First-principles data

- cubic GaRhRuCr [F-43m]: r²SCAN stiffness matrix element C<sub>11</sub> 372 GPa, stiffness matrix element C<sub>12</sub> 157 GPa, stiffness matrix element C<sub>44</sub> 153 GPa
- triclinic gadolinium pyrosilicate (Gd<sub>2</sub>Si<sub>2</sub>O<sub>7</sub>) [P-1]: r²SCAN stiffness matrix element C<sub>24</sub> -0.4 GPa, stiffness matrix element C<sub>25</sub> 5.8 GPa, stiffness matrix element C<sub>26</sub> 1.0 GPa, stiffness matrix element C<sub>34</sub> 9.9 GPa, stiffness matrix element C<sub>35</sub> 9.8 GPa, stiffness matrix element C<sub>36</sub> 1.1 GPa